First-principles data

SevenNet-0 (machine-learned potential) run on YGa in Cmcm, on the lattice of YSi finished: minimum optical phonon frequency ω_min at the Γ point (imaginary modes negative) = 98.47 1/cm
r²SCAN+rVV10 run on Ge2As2S5 in P-3m1 finished: harmonic mean of the directional hole effective masses = 0.278 m₀